First-principles data

formula; system; method; remark; thermochemical threshold energy at 0 K [eV]
gas-phase electron-impact dissociative ionization MoCl2(CO) + e⁻ → CO⁺ + MoCl2 + 2e⁻; -; PBE0-D3(BJ)//ωB97X-D3(BJ); "not checked against measurements; a ground state's spin is unsure"; 15.19
electron-induced heterolytic cleavage ZrClBr → ZrBr⁺ + Cl⁻ in the gas phase; -; ωB97M-V//ωB97X-D3(BJ); not checked against measurements; 8.26
dissociative electron attachment to gas-phase InBr3(CO) yielding Br⁻ and InBr2(CO); -; r2SCAN-D4//ωB97X-D3(BJ); not checked against measurements; -0.06
the gas-phase ion-pair formation e⁻ + MoOF → MoO⁺ + F⁻ + e⁻; -; r2SCAN-D4//ωB97X-D3(BJ); "not checked against measurements; a ground state's spin is unsure"; 10.39
the gas-phase dissociative ionization e⁻ + MgI(NH2) → MgI⁺ + NH2 + 2 e⁻; -; r2SCAN-D4//ωB97X-D3(BJ); not checked against measurements; 10.81
gas-phase dissociative ionization e⁻ + HfCl(NMe2)2 → Hf(NMe2)2 + Cl⁺ + 2 e⁻; -; B2GP-PLYP-D3(BJ)//ωB97X-D3(BJ); not checked against measurements; 18.10
the gas-phase dissociative ionization e⁻ + LaHEt2 → LaHEt⁺ + C2H5 + 2 e⁻; -; ωB97M-V//ωB97X-D3(BJ); not checked against measurements; 7.76
gas-phase dissociative ionization e⁻ + BCl2(OPh) → BCl2 + OPh⁺ + 2 e⁻; -; PBE0-D3(BJ)//ωB97X-D3(BJ); not checked against measurements; 13.45
SiCl2⁻ formation through loss of neutral PH3 in DEA to gaseous SiCl2(PH3); -; ωB97M-V//ωB97X-D3(BJ); not checked against measurements; -0.82
gas-phase dissociative ionization e⁻ + Rh(EtCp)(cod) → Rh(EtCp)⁺ + cod + 2 e⁻; cod: 1,5-cyclooctadiene; r2SCAN-D4//ωB97X-D3(BJ); not checked against measurements; 10.14
production of PF3⁻ plus Rh(CO) by dissociative attachment of a free electron to vapor-phase Rh(CO)(PF3); -; CCSD(T)//ωB97X-D3(BJ); "not checked against measurements; some of this molecule's thresholds have a large triples correction"; 2.02
Br atom elimination from TiBr4 upon gas-phase electron capture to leave the TiBr3⁻ anion; -; CCSD(T)//ωB97X-D3(BJ); "not checked against measurements; a large triples correction"; 1.15